an optimally tuned hybrid with spin-orbit coupling run on Bi3S4Cl [C2/m] finished: theoretical band-gap energy = 1.81 eV
HSE06 hybrid DFT run on Ba3SnTe [Pnma, #62] finished: theoretical band-gap energy = 0.70 eV